r2SCAN meta-GGA predicts that Mg2Sr3P4 in C2/m, #12 has a nearest neighbours (P–P) of 2.27 Å, a nearest neighbours (Mg–P) of 2.56 Å and a nearest neighbours (Sr–P) of 3.08 Å.

r2SCAN meta-GGA gives SnAgY in P63mc, #186 a nearest neighbours (Ag–Sn) of 2.81 Å and a nearest neighbours (Y–Ag) of 3.05 Å.

r2SCAN meta-GGA predicts that NbRuRhPd in Pmmm has a nearest neighbours (Nb–Ru) of 2.71 Å and a nearest neighbours (Rh–Pd) of 2.71 Å.

r2SCAN+rVV10 predicts that Cd2RbCs2Br7 in I4/mmm, #139 has a nearest neighbours (Cd–Br) of 2.70 Å, a nearest neighbours (Cs–Br) of 3.58 Å and a nearest neighbours (Rb–Br) of 3.76 Å.